Calculated properties

formula, symmetry, theory, result
Cu3O2(PO4), Cmc2_1, r2SCAN meta-GGA, largest spin moment within a sphere 0.67 μB; best other order less best altermagnet -4.2 meV per magnetic atom
CuFe2Cl6, Cc, r2SCAN+U+rVV10, largest spin moment within a sphere 3.54 μB; mean spin splitting in the top 1 eV of filled states 0.015 eV; mean spin splitting in the bottom 1 eV of empty states 0.015 eV
B19 VPt, -, r2SCAN meta-GGA, largest spin moment within a sphere 1.39 μB
SrLaCuGaO5, Cm, r2SCAN+U, largest spin moment within a sphere 0.60 μB; mean spin splitting in the top 1 eV of filled states 0.005 eV; mean spin splitting in the bottom 1 eV of empty states 0.001 eV; best other order less best altermagnet 0.1 meV per magnetic atom
Zr2WCo3, R-3m, r2SCAN meta-GGA, largest spin moment within a sphere 1.33 μB
KHg2F8, P-1, r2SCAN meta-GGA, largest spin moment within a sphere 0.16 μB
CuCrHfS4, P2/m, r2SCAN meta-GGA, largest spin moment within a sphere 2.74 μB
A15 V3Pt, Pm-3n, r2SCAN meta-GGA, largest spin moment within a sphere 0.71 μB